Simulation summary

Crystal, Space group, System, Method, Electronic density of states near the Fermi level (within about 0.4 eV) [states/eV per atom], Spin polarization near the Fermi level [%], net magnetic moment of the simulation cell (spin only) [μB], Maximum atom-resolved spin moment [μB]
tetragonal CoPt4, I4/mmm, "neutral Co vacancy, 25-site supercell", HSE06 hybrid DFT, 0.636, -19.31, 14.49, 2.400